Calculated properties

An O atom (bonded to 3 Ga; 3.02 Å from the defect) at an O vacancy (charge 0; the missing O was bonded to 1 Ga and 2 Zn; nearest metals Ga at 1.5 Å, Zn at 1.7 Å, Zn at 1.9 Å, Ga at 2.7 Å and Ga at 2.7 Å) in a-InGaZnO4 obtained at a quenching rate of 270 K ps⁻¹ was studied in LAK on r²SCAN geometries (remark: such values missed their lab check; a learned potential made the glass; includes a lasting rearrangement of the glass), where its quadrupole coupling C_Q of ¹⁷O equals -3.41 MHz.